GGA-PBEsol predicts that FrCdCl₃ in No. 221 (+2.25% [110]/[001] shear strain) has a static dielectric constant of 11. r²SCAN gives γ-magnesium orthosilicate a static dielectric constant of 8. In the lab, Mg2SiO4 (forsterite, Pnma) shows a static permittivity of 6.2 (at 1 MHz).